First-principles data

GGA-PBEsol run on BaZrAl8 (space group C2/m) finished: volume per atom = 20 Å³ per atom
SCAN run on SiGe (space group No. 194) finished: E_form = 0.4 eV per atom
r²SCAN run on W3Mo5 (space group No. 5), -2.4% isotropic strain within the (001) plane finished: first-shell W bond distance (max.) = 2.797 Å, lattice strain perpendicular to the (001) planes = 2.216 %
GGA-PBEsol run on TiTaW2 (space group P4/mmm) finished: volume per atom = 16 Å³ per atom
MACE-MPA-0 (machine-learned potential) run on Sr2SnRuO6 (space group No. 87) finished: volume per atom = 13 Å³ per atom
HSE06@PBE run on InAl3N4 (space group No. 8), [010] axis strained uniaxially by -3% finished: calculated Eg^dir = 3.345 eV
HSE06@PBE run on lead sulfide (PbS), 2D form finished: calculated Eg^dir = 2.086 eV
GGA-PBE run on Rb2NaFeF6 (space group No. 225) finished: total magnetic moment per atom = 0.5 μB per atom
GGA-PBE run on CuZn4 (space group C2/m), +3% uniaxial strain along [100] finished: first-shell Cu bond distance (max.) = 2.726 Å, mean ε_trans = -0.603 %
GGA-PBE run on SnPtSe2S2, 2D form, biaxially strained in plane by +1.5% finished: electron affinity = 4.7 eV
GGA-PBE run on Co3NiB2 (space group No. 42) finished: first-shell Co bond distance (max.) = 2.686 Å
GGA-PBE run on SrCaTi2O6 (space group No. 65), -1% isotropic strain within the (001) plane finished: volume per atom = 12 Å³ per atom